crystal; symmetry; system; method; remark; top zone-centre optical mode [cm⁻¹]
orthorhombic InBr; Cmcm; +1% uniaxial strain along [100]; LDA; without LO-TO splitting; 111
orthorhombic ordered Mg0.25Zn0.5Hg0.25Se; Pmm2; +1% biaxial strain in the (001) plane; r2SCAN; without LO-TO splitting; 304